## Si, B-Ga pair (B_Si–Ga_Si), μ_tot(q = -1) = 1 μB, μ_tot(q = -2) = 0 μB
DD-r2SCAN results
remark: the pair isn't bound at some charges; the carrier changes its orbital on the way; from an extrapolated curve; such barriers missed their lab check, and real ones can be far lower
classical electron-capture energy barrier from the crossing of the configuration-coordinate curves, initial charge -1: 0.21 eV
electron capture barrier from Marcus theory (initial charge state -1): 0.48 eV
nonradiative hole capture barrier in the Marcus approximation, charge state -2 before capture: 0.12 eV